[DFT-PBEsol] Mn3Co2IrSi6 (C2/m): speed of sound (longitudinal, polycrystalline) = 6.847 km/s, transverse elastic wave velocity in the polycrystal = 3.525 km/s, Debye temperature from elastic constants = 529.8 K
[DD-r²SCANH] ordered AlAs0.125Sb0.875 (P3m1), Ge-for-Al substitution (site 6 of 8), substitution level 1/32 (remark: doubtful): net spin magnetization integrated over the cell = 0.000 μB, maximum site-projected spin moment = 0.000 μB
[DFT-PBEsol] HgGeSe(1 1 0) slab (Pmn21), 16.6 Å thick film: CBM depth below vacuum = 4.5 eV
[MACE-MPA-0 (machine-learned potential)] Ti8CN4 (P-4m2), W-for-Ti substitution (site 1 of 4), substitution level 1/16: ΔE_sub = 1.6 eV
[r²SCAN+rVV10] FeIrB (Fdd2), neutral C interstitial defect, 24-atom supercell, elemental reference states (remark: doubtful: it includes the strain energy of another functional's geometry): energy of formation = 2.0 eV
[DFT-PBEsol] Pd5Ag2CuAuSn3 (Cm): calculated E_gap = 0.0 eV
[HSE06+D3(BJ)] Zr2NbSe6 (C2/m), 2D sheet, N = 2 layers: electronic DOS in a window of about ±0.2 eV centered on the Fermi energy = 0.279 states/eV per atom
[DFT (LDA)] Al6Ge5 (R-3c), Bi-for-Al substitution, x_Bi = 8.33%: calculated electronic gap between occupied and empty levels = 0.000 eV
[DFT-HSE06] Sr4Cu4Sc3AlN4 (I4mm): E_form = -0.5 eV per atom
[HSEsol] VAu3 (Pm-3m): magnetization M = 0.8 μB per atom
[DFT-HSE06] Sc2AlN3 (C2/m): shear modulus (VRH average) = 162.2 GPa, E_VRH = 393.9 GPa, VRH Poisson's ratio = 0.214, speed of sound (longitudinal, polycrystalline) = 10.22 km/s, transverse elastic wave velocity in the polycrystal = 6.165 km/s, Debye temperature from elastic constants = 932.6 K
[HISS] TaWAu, (100)-oriented film, thickness of about 8 Å, with substitution of the outermost Au by Ag: electronic DOS in a window of about ±0.2 eV centered on the Fermi energy = 0.498 states/eV per atom
[DFT-r2SCAN] Sr3CoRuO6 (R-3c), Nb-for-Ru substitution, substitution level 1/4: net spin magnetization integrated over the cell = 17 μB, maximum site-projected spin moment = 2.587 μB
[TASK] BaHfN2 (P4/nmm), Ta-for-Hf substitution, substitution level 1/8 (remark: doubtful): net spin magnetization integrated over the cell = 0.185 μB, maximum site-projected spin moment = 0.083 μB
[DFT-HSE06] ZnO(1 1 0) slab (I4/m), 11.6 Å thick film: calculated E_gap = 3.0 eV; vs measured: bulk ZnO (phase not stated): band gap = 3.35 eV (bulk, listed as optical band gap)
[rVV10] LaAt3 (Cmcm), sheet, 2 layers: calculated minimum direct band gap = 1.526 eV
[DFT-HSE06] WMoS3Se, As-for-S substitution (site 2 of 3) in a sheet, x_As = 8.33% (remark: doubtful): electron work function = 5.8 eV
[DFT-PBEsol] FeHgO (C2/m), (100) surface, 4.3 Å film: electron work function = 4.8 eV
[r²SCAN+SOC] In7P4Sb3 (P1), neutral In-on-P antisite (site 3 of 4), 28-atom cell, from the pure elements (remark: doubtful: it includes the strain energy of another functional's geometry): energy of formation = 2.0 eV
[PBEsol+DMFT] Ru2Pt2NiAl5 (P4/mmm), neutral vacancy on the Ru sublattice, periodic cell with 40 atoms: largest persistent d-electron local moment in the paramagnet = 0.080 μB, maximum equal-time d-shell moment = 1.363 μB
[DFT-PBEsol] Sr2MgAu4Ge3 (P-4m2), neutral O interstitial, 30-atom cell, from the pure elements: energy of formation = -2.7 eV
[r²SCAN+SOC] L10 VIr, As-for-Ir substitution, substitution level 1/16: ΔE_sub = 0.5 eV
[optPBE-vdW] LaPTe(0 1 0) slab (Pnma), 10.1 Å thick film: electron work function = 4.2 eV
[r²SCAN+rVV10] reidite (ZrSiO4) (I41/a), Br substituting for O, 1 in 16: net spin magnetization integrated over the cell = 1 μB, maximum site-projected spin moment = 0.381 μB
[r²SCAN+D3(BJ)] Ti5O9 (P-1), As-for-O substitution (site 8 of 9), substitution level 1/18 (remark: doubtful: the run may have ended in a false, metastable or unconverged electronic or spin state): electronic DOS in a window of about ±0.4 eV centered on the Fermi energy = 0.386 states/eV per atom, degree of spin polarisation around E_F = 44.06 %, net spin magnetization integrated over the cell = 2.963 μB, maximum site-projected spin moment = 0.505 μB
[vdW-DF-C09] Ta2Cu3Ga (P2/m): electronic DOS in a window of about ±0.4 eV centered on the Fermi energy = 0.743 states/eV per atom
[HISS] Ir2Pt(0001) slab (P-3m1), 20.0 Å thick film: electronic DOS in a window of about ±0.2 eV centered on the Fermi energy = 0.814 states/eV per atom
[DFT-HSE06] VRh2Pt (Ama2), neutral vacancy on the Rh sublattice (next to 4 Pt, 4 Rh and 4 V), periodic cell with 32 atoms: electronic DOS in a window of about ±0.4 eV centered on the Fermi energy = 0.557 states/eV per atom
[SevenNet-l3i5 (machine-learned potential)] W2MoS4Te2, neutral vacancy on the S sublattice (site 4 of 4) in a sheet, 27-atom supercell, elemental reference states: energy of formation = 2.9 eV
[DFT-HSE06] Mg7Sc (Fm-3m), Hf-for-Sc substitution, substitution level 1/8: electronic DOS in a window of about ±0.4 eV centered on the Fermi energy = 0.602 states/eV per atom
[DFT-r2SCAN] PdSn4 (P4/nbm), (101) surface, 8.5 Å film: electron work function = 4.3 eV
[DFT-PBEsol] La4AuAg2Ga (R-3m): frequency of the lowest Γ-point optical mode (negative values denote imaginary frequencies) = 41.10 cm⁻¹